First-principles data

Ruddlesden-Popper Ba₂ZrO₄ in I4/mmm, tetragonal, uniaxial [100] strain of -1% | HSE06 | calculated band-gap energy 4.6 eV
Ti₂NbC₂Si in P6₃mc, hexagonal | rSCAN | calculated band-gap energy 0.0 eV
potassium silver phosphide K₃Ag₃P₂ in R3̄m, rhombohedral | r2SCAN | calculated band-gap energy 1.4 eV
calcium platinum hydride CaPtH₂ in R3̄m, rhombohedral | HSE06 | calculated band-gap energy 1.4 eV